Computed values

compound	theory	minimum bond length from adsorbed-species carbon to surface ruthenium [Å]	minimum bond length from adsorbed-species oxygen to surface ruthenium [Å]	longest C-C bond length in the adsorbate [Å]	length of the C–O bond in the adsorbed state [Å]
CCHCHCHCH(C)O adsorbed on the Ru(10-11) surface	rev-vdW-DF2	2.04	2.00	1.56	1.42